Computed values

According to PBEsol, polar orthorhombic (Pca21) ZrO2 with Gd on 6.25% of the cation sites and compensating vacancies on 1.56% of the O sites ((111) film at 0% biaxial strain, one quasi-random Zr30Gd2O63 cell, single domain, axis 1 the long one and 3 along the polarization as counted from fluorite) (remark: not checked against measurements) has a d33,f along the film normal of -0.92 pm/V.

At the r2SCAN level, cubic Pd3In in No. 221 shows an a-axis length of 3.9995 angstrom.

According to r²SCAN+rVV10, the reaction O-H* + Ti(NMe2)4 → O-Ti(NMe2)3* + HNMe2 (Ti(NMe2)4 = tetrakis(dimethylamido)titanium) on non-crystalline SiO2 with 4.1 surface OH groups per square nanometer (surface cell area 1.45 nm²) (remark: this method missed its lab check on barriers; a higher saddle may lie on the way; an unconfirmed saddle; one patch of a glass that a learned potential made; the saddle may be that of another motion; the slab has a lower form) has an ETS − E(separated reactants) of -1.36 eV and a largest barrier from any local minimum along the path of 0.00 eV.

At the transition-state theory with Eckart tunneling on ωB97M-V//ωB97X-D3(BJ) level, the gas-phase protolysis Mo(N(CH3)2)4 + HCl → Mo(N(CH3)2)3Cl + HN(CH3)2 (remark: this method missed its lab check on rates; overstated, as the saddle lies below the reactants) shows a log10 of the per-collision reaction probability at 100 °C in the high-pressure limit of -1.6, a log10 of the per-collision reaction probability at 200 °C in the high-pressure limit of -1.8, a log10 of the per-collision reaction probability at 300 °C in the high-pressure limit of -1.9 and a log10 of the per-collision reaction probability at 400 °C in the high-pressure limit of -2.0.

At the r²SCAN+rVV10 on r²SCAN geometries level, the recoil ejection of O from the surface of rearranged form of bare monoclinic HfO2(001) (kick 25° from the outward normal at a random open azimuth to the O atom, which has 2 O-Hf bonds to the surface and is outermost, 1.06 nm² cell at 0 K) (remark: not checked against measurements) shows a rigid dissociation energy for loss of neutral O (no atoms relaxed) of 9.76 eV.

At the transition-state theory on ωB97M-V//r²SCAN+rVV10 level, the ligand transfer F* + SiHCl(CH3)2 → Cl* + SiHF(CH3)2, which hands Cl to a top Al atom (originally bonded to 3 O and 3 F) on fluorinated α-Al2O3(0001), with 15.3 F per nm² (1.37 nm² cell) (remark: r2SCAN+rVV10 missed its lab check on barriers; a surface atom is also pulled from its site) shows a log10 k (k in s⁻¹) at 150 °C, starting from the adsorbed state of -19.4, a log10 k (k in s⁻¹) at 250 °C, starting from the adsorbed state of -13.3 and a log10 k (k in s⁻¹) at 350 °C, starting from the adsorbed state of -9.1.

At the r2SCAN level, the O atom (of those within 4 Å) whose 1s level changes most at interstitial H (charge -1) in a-InGaZnO (In:Ga:Zn = 2:1:1) (remark: such values missed their lab check; a learned potential made the glass; some sites include a lasting rearrangement of the glass; most sites probably have a lower form) shows an average absolute ¹⁷O quadrupole coupling constant C_Q for the 3 sites where O is bonded to 2 In and 2 Zn of 2.88 MHz and a size of the quadrupole coupling C_Q of ¹⁷O (mean over the 3 sites where it's bonded to 1 In, 1 Ga and 1 Zn) of 4.37 MHz.

According to RPBE//r²SCAN+rVV10, the reaction Ru(C5H5)* + H2 → RuH* + CpH on TiN(111), with a full layer of O in the places of the next N, and H on one O in three, carrying the product of O-H* + RuCp2 → O-Ru(C5H5)* + CpH (0.93 nm² cell) (remark: not checked against measurements) has a reaction energy between isolated reactants and isolated products of 2.44 eV and a reaction energy from the separated reactants to the separated products, with the surface annealed of 2.05 eV.

At the transition-state theory on r²SCAN+rVV10 level, tetrakis(dimethylamido)hafnium adsorbed on a full inhibitor layer of butanoic acid (bound by nPrCOOH + NH2* → C4H7O2* + NH3; 4.3 per nm²), less one molecule per cell, on a-Si3N4 with an areal density of 4.3 per nm² for NH2 and 4.3 per nm² for NH (surface cell area 1.16 nm²) (remark: not checked against measurements; one patch of a glass that a learned potential made; the slab has a lower form; with estimated vibrations) shows an Arrhenius Ea for molecular desorption at 250 °C of 0.67 eV, a log10 of the desorption prefactor of the molecularly adsorbed species in s⁻¹ at 250 °C of 19.1, a log10 of the molecular desorption rate constant in s⁻¹ at 150 °C of 11.1 and a log10 of the molecular desorption rate constant in s⁻¹ at 250 °C of 12.7.

According to LAK on r²SCAN geometries, a Zn atom (bonded to 4 O; 3.79 Å from the defect) at an O vacancy holding one H (charge -1; as H on metal; the missing O was bonded to 1 In, 1 Ga and 2 Zn; nearest metals Ga at 1.7 Å, Zn at 1.9 Å, In at 2.4 Å, Zn at 2.5 Å and Ga at 3.5 Å) in a-InGaZnO4 (cooling rate 3 K/ps) (remark: such values missed their lab check; a learned potential made the glass; it may ionize in a larger cell; metals trap two of the electrons, and in HSE06 such forms are almost never as stable as charge +1; the sign means little, as η is near 1) has a ⁶⁷Zn quadrupolar coupling constant C_Q of -29.8 MHz.

According to PBEsol on rescaled r²SCAN geometries (VASP), interstitial He at the intrinsic stacking fault on (111) in cubic AlP in No. 216 (charge state 0, relative to its most stable bulk site) (remark: not checked against measurements) has a site energy at 1.7 Å from the fault center toward the anion face, next to 3 Al and 3 P of -0.188 eV.

At the r²SCAN with HSE06 band edges level, a P interstitial defect in tetragonal BaTiO3 (remark: the perfect host is probably unstable at 0 K; a lower state may be missing; a further charge may be stable) shows a maximum stable charge state of 5 e.

According to ωB97M-V/SMD//B3LYP-D4 with 12 explicit outer waters, the aqueous half-reaction [MnCl(H2O)5]²⁺ + e⁻ ⇌ [MnCl(H2O)5]⁺ (remark: the method's mean absolute error on like measurements is 0.19 V) has a standard electrode potential vs SHE of 1.52 V.

According to r2SCAN, Mn at a Σ = 13 (510)[001] symmetric tilt GB in face-centred cubic Cu (one impurity atom per 0.98 nm²) (remark: not checked against measurements) has a solute energy at the most stable free-surface site on either side of the fracture, relative to substitutional solution in bulk Cu (negative = segregates) of -0.20 eV.

According to HISS, S on O's site in bixbyite In2O3 in Ia-3 (net spin 0 μB at charge +6 and 1 μB at charge +5) (remark: it has rearranged away from the named sites; the same atoms are lower as another defect; one charge is never the lowest (negative U); an unsure charge correction; one vibration describes it poorly; from an extrapolated curve; such values missed their lab check) has a Huang–Rhys factor S for relaxation in charge state +5 from the geometry of charge state +6 of 89.

According to ωB97M-V/SMD//B3LYP-D4, the second activated complex formed when an aqueous HF2⁻ ion cleaves the indium–oxygen bond of the In2O3 model compound In(OH)2(H2O)-OIn(OH)2(H2O) (3 further explicit waters, etchant at 1 mol/L, a path on which the metal first binds the new group; at this point: In-F forms) has a Wiberg bond order between the central In and the leaving O of 0.38, an IAO charge on the central In atom of 1.57 e, a charge of the departing O atom in the intrinsic atomic orbital basis of -0.91 e and a Wiberg bond order of the In–F bond being formed of 0.10.